{"formula": "C11H19NO4", "sg": "P1", "xc": "r²SCAN+rVV10", "hole mass (at 9° from b) [m_e]": 7.3, "hole mass (at 5° from the normal to the ab plane) [m_e]": 22, "hole mass (at 14° from a) [m_e]": 42}
{"formula": "Fr2TlTaO4", "sg": "Imm2", "xc": "r²SCAN+rVV10", "hole mass (along b) [m_e]": 1.3, "hole mass (along a) [m_e]": 2.2, "hole mass (along c) [m_e]": 2.9}
{"formula": "NaCr2PaO8", "sg": "I-4m2", "xc": "r²SCAN", "hole mass (in the ab plane) [m_e]": 12, "hole mass (along c) [m_e]": 46}
{"formula": "CuMgFeF6", "sg": "P42nm", "xc": "r²SCAN+U", "hole mass (in the ab plane) [m_e]": 10, "hole mass (along c) [m_e]": 20}